Ta [Im-3m] (in shear on (123) along [-1-11], other stresses relaxed) was studied in r²SCAN (remark: past the first instability in r2SCAN), where its lowest phonon frequency on a small supercell's q-grid at shear strain γ = 17.5% (zone-center acoustic modes omitted, negative for an unstable mode) equals -0.38 THz.

Within HSE, O-site S in periclase (magnesium monoxide) (charge +1, spin 1/2, about D2h symmetry, nucleus: Mg with 6 O at 2.07 to 2.18 Å, 4.73 Å from the atom with the most spin, mean of 4 alike) is found to have an e²qQ/h for ²⁵Mg of 2.21 MHz, a η$_{EFG}$ of 0.65 and a Voronoi atomic spin population ρ of 0.001 electrons.